First-principles data

amorphous Si3N4 film surface with NH2 and NH site densities of 4.3 and 4.3 nm⁻², respectively, reaction N-H* + RuCp2 → N-Ru(C5H5)* + CpH (RuCp2 = bis(cyclopentadienyl)ruthenium) at a full inhibitor layer of acetic acid (bound by AcOH + NH2* → C2H3O2* + NH3; 4.3 per nm²), less one molecule per cell,, 1.16 nm² periodic slab, gas held at 10 Pa; transition-state theory on rev-vdW-DF2//r2SCAN+rVV10 (remark: not checked against measurements; its edge-sharing tetrahedra may be unusually reactive; one patch of a glass that a learned potential made; the slab has a lower form; with estimated vibrations); log10 of the net rate per site in s⁻¹, ignoring competing reactions (150 °C) -31.9; log10 of the net rate per site in s⁻¹, ignoring competing reactions (250 °C) -25.9; log10 of the net rate per site in s⁻¹, ignoring competing reactions (350 °C) -21.8
a-SiO2 with a surface OH coverage of 4.1 per nm², reaction [C4H7O2]* + MoO2Cl2 → Cl* + [C4H7O2]MoO2Cl at a full inhibitor layer of butanoic acid (bound by nPrCOOH + OH* → C4H7O2* + H2O; 3.4 per nm²), 1.45 nm² periodic slab, gas held at 10 Pa; transition-state theory on ωB97M-V//r2SCAN+rVV10 (remark: not checked against measurements; one patch of a glass that a learned potential made; the slab has a lower form; with estimated vibrations); log10 of the net rate per site in s⁻¹, ignoring competing reactions (250 °C) -11.2; log10 of the net rate per site in s⁻¹, ignoring competing reactions (400 °C) -8.9; log10 of the net rate per site in s⁻¹, ignoring competing reactions (550 °C) -7.4
bare Cu(111), reaction HfCp(NMe2)3 → Hf(C5H5)(NMe2)2* + NMe2* (HfCp(NMe2)3 = (cyclopentadienyl)tris(dimethylamido)hafnium) at a full inhibitor layer of 1,2,4-triazole (bound by triazole → C2H2N3* + ½ H2; 5.4 per nm²), 1.48 nm² cell, gas at 10 Pa; transition-state theory on optB88-vdW//r2SCAN+rVV10 (remark: not checked against measurements; a lower path may exist; an unconfirmed saddle; the inhibitors move aside, over an unknown barrier; with estimated vibrations); log10 of the net rate per site in s⁻¹, ignoring competing reactions (150 °C) -19.8; log10 of the net rate per site in s⁻¹, ignoring competing reactions (250 °C) -14.3; log10 of the net rate per site in s⁻¹, ignoring competing reactions (350 °C) -12.6
bare W(110) surface, reaction Hf(NMe2)4 → C8H23HfN4* + H* (by C-H scission; Hf(NMe2)4 = tetrakis(dimethylamido)hafnium) at a full inhibitor layer of bis(dimethylamino)dimethylsilane (bound by SiMe2(NMe2)2 → SiC4H12N* + C2H6N*; 1.3 per nm²), less one molecule per cell,, 1.48 nm² periodic slab, gas held at 10 Pa; transition-state theory on r2SCAN+rVV10 (remark: not checked against measurements; with estimated vibrations); log10 of the net rate per site in s⁻¹, ignoring competing reactions (150 °C) 4.1; log10 of the net rate per site in s⁻¹, ignoring competing reactions (250 °C) 4.1; log10 of the net rate per site in s⁻¹, ignoring competing reactions (350 °C) 4.0
bare Ru(0001) surface, reaction Ru(PhEt)(Et-chd) → Ru(PhEt)* + Et-chd* (Ru(PhEt)(Et-chd) = (1-ethyl-1,4-cyclohexadiene)(ethylbenzene)ruthenium) at a full inhibitor layer of (dimethylamino)trimethylsilane (bound by SiMe3(NMe2) → SiC5H14N* + ½ H2; 1.9 per nm²), 1.57 nm² periodic slab, gas held at 10 Pa; transition-state theory on optB88-vdW//r2SCAN+rVV10 (remark: not checked against measurements; a by-product's leaving isn't counted; a spectator ligand has slipped on or left its metal; from a constrained structure, not a true saddle; the inhibitors move aside, over an unknown barrier; with estimated vibrations); log10 of the net rate per site in s⁻¹, ignoring competing reactions (150 °C) -22.7; log10 of the net rate per site in s⁻¹, ignoring competing reactions (250 °C) -18.4; log10 of the net rate per site in s⁻¹, ignoring competing reactions (350 °C) -15.5
a-HfO2 with a surface OH coverage of 6.7 per nm², reaction benzotriazole → C6H4N3* + H* (by N-H scission), 1.19 nm² periodic slab, gas held at 10 Pa; transition-state theory on r2SCAN+rVV10 (remark: this method missed its lab check on sticking probabilities; one patch of a glass that a learned potential made; the product can fall back, so it assumes a further step that takes 1 s); log10 of the net rate per site in s⁻¹, ignoring competing reactions (150 °C) -0.8; log10 of the net rate per site in s⁻¹, ignoring competing reactions (250 °C) -0.9; log10 of the net rate per site in s⁻¹, ignoring competing reactions (350 °C) -2.9; log10 of the net rate per site in s⁻¹, ignoring competing reactions (450 °C) -4.5